DFT results

With PET-OMat-S (machine-learned potential), we obtain for monoclinic ordered Mg0.25Cd0.25Zn0.5Se [Cm, no. 8] a bulk modulus of 50 GPa. With GGA-PBEsol, we obtain for hexagonal RbAlPH [P63mc, no. 186] a bulk modulus of 41 GPa. With GGA-PBEsol, we obtain for cubic VMnFeAl [F-43m, no. 216] a bulk modulus of 225 GPa. With r²SCAN, we obtain for chalcopyrite zinc silicon arsenide a bulk modulus of 78 GPa. Calculations on SnGe4CSi2 [P1] with GGA-PBEsol yield a bulk modulus of 88 GPa. With MACE-MPA-0 (machine-learned potential), we obtain for trigonal ScAg2InO4 [P-3m1, no. 164] a bulk modulus of 107 GPa. With PET-OMat-S (machine-learned potential), we obtain for trigonal MgAgCl3 [P-31m, no. 162] a bulk modulus of 15 GPa. With GGA-PBEsol, we obtain for tetragonal Sr2Ti2AsSbOF2 [I4mm, no. 107] a bulk modulus of 78 GPa. Calculations on monoclinic Ba2CaLaTe4 [P2/m, no. 10] with HSE12s yield a bulk modulus of 39 GPa. Calculations on tetragonal MnCo3Al2 [P4/mmm, no. 123] with GGA-PBEsol yield a bulk modulus of 203 GPa. With PET-OMat-S (machine-learned potential), we obtain for monoclinic NbMoAs4 [P2/m, no. 10] a bulk modulus of 118 GPa. Calculations on Ba3CaTe4 [P2/c] with GGA-PBEsol yield a bulk modulus of 34 GPa.